Simulation summary

YSc2Al3N6 in P-3m1, neutral missing Sc atom (V_Sc), 48-atom cell, chemical potentials of the pure elements
functional: BLYP
remark: doubtful: it includes the strain energy of another functional's geometry
defect formation enthalpy ΔH_f: 8.23 eV

KBC4N4 in I41/a, neutral K vacancy, 40-atom cell, from the pure elements
functional: r²SCAN
defect formation enthalpy ΔH_f: 7.62 eV

Rb2CdSnTe4 in I-42m, neutral missing Cd atom (V_Cd), 32-atom cell, chemical potentials of the pure elements
functional: SevenNet-0 (machine-learned potential)
defect formation enthalpy ΔH_f: 1.49 eV

K2AuSb in Cmcm, neutral missing Sb atom (V_Sb), 32-atom cell, chemical potentials of the pure elements
functional: GGA-PBEsol
remark: doubtful
defect formation enthalpy ΔH_f: 2.51 eV

Si5C3 in P3m1, neutral Si-on-C antisite (Si_C) (site 2 of 3), 32-atom supercell, Si-rich conditions
functional: r²SCAN
defect formation enthalpy ΔH_f: 2.33 eV

In6GaN7 in R-3, neutral missing In atom (V_In), 28-atom cell, chemical potentials of the pure elements
functional: GGA-PBEsol
defect formation enthalpy ΔH_f: 3.64 eV

HfAuAl in F-43m, neutral Al-on-Au antisite, 48-atom cell, from the pure elements
functional: r²SCAN
defect formation enthalpy ΔH_f: 3.03 eV

Zn2SnAs3 in Cc, neutral missing Sn atom (V_Sn), 36-atom cell, chemical potentials of the pure elements
functional: r²SCAN
defect formation enthalpy ΔH_f: 1.28 eV

SnSi2 in P2/m, neutral missing Si atom (V_Si) (site 1 of 4), 24-atom supercell, Sn-rich conditions
functional: r²SCAN
defect formation enthalpy ΔH_f: 1.79 eV

TiSn3S6Se2 in P3m1, neutral missing S atom (V_S) (site 4 of 6), 36-atom cell, chemical potentials of the pure elements
functional: r2SCAN+D3(BJ)
defect formation enthalpy ΔH_f: 1.61 eV

Hf2SnSe6 in C2/m, neutral Se self-interstitial (Se_i), 27-atom cell, chemical potentials of the pure elements
functional: r2SCAN+D3(BJ)-ATM
defect formation enthalpy ΔH_f: 1.81 eV

YPd3Se4 in Pm-3n, neutral H interstitial (H_i), 32-atom cell, chemical potentials of the pure elements
functional: r²SCAN
defect formation enthalpy ΔH_f: 1.76 eV

Y2SnC in R-3m, neutral C vacancy, 28-atom cell, from the pure elements
functional: HSE
remark: doubtful: it includes the strain energy of another functional's geometry
defect formation enthalpy ΔH_f: 1.22 eV

LiSr3Ru2O9 in P-3, neutral missing Ru atom (V_Ru), 45-atom cell, chemical potentials of the pure elements
functional: MACE-MPA-0 (machine-learned potential)
defect formation enthalpy ΔH_f: 7.14 eV

In5Al2As4Sb3 in Cm, neutral As-on-Sb antisite (next to 4 In), 28-atom cell, from the pure elements
functional: LDA
remark: doubtful: it includes the strain energy of another functional's geometry
defect formation enthalpy ΔH_f: -0.15 eV

Ca3Ga4Al2 in C2/m, neutral C interstitial (C_i), 27-atom cell, chemical potentials of the pure elements
functional: HSE
remark: doubtful: it includes the strain energy of another functional's geometry
defect formation enthalpy ΔH_f: 1.95 eV